When a sheet of ZnTeMoO6 in P21212 (1 layer) is calculated with HSE06+D3, the calculated direct band gap is 4.536 eV. Measurements on bulk PbTe (rocksalt, Fm-3m) find a smallest direct gap of 0.32 eV (300 K). We ran HSE06 on the (11-20) surface of PbTe in P63/mmc (11.2 Å film) and found that its calculated direct band gap is 0.296 eV. We ran EV93 on Li₂RbSbBr₆ in R3̄ and found that its calculated direct band gap is 3.262 eV. We ran TASK on the (110) facet of NaKRbSb in F4̄3m (film thickness 14.4 Å) (remark: doubtful) and found that its calculated direct band gap is 1.448 eV. When the (112̄0) facet of AlGa₃As₃Sb in R3m (film thickness 4.1 Å) is calculated with HSE06, the calculated direct band gap is 2.299 eV. We ran HSE06 on the (112̄0) facet of Zn₂CdS₂Te in P3m1 (film thickness 8.1 Å) and found that its calculated direct band gap is 2.454 eV. We ran N12-SX on the (100) facet of Ba₄As₂O in I4mm (film thickness 10.1 Å) and found that its calculated direct band gap is 0.842 eV. We ran r2SCAN on the (010) facet of Ga₂In₃PAs₄ in Cm (film thickness 6.2 Å) and found that its calculated direct band gap is 1.011 eV.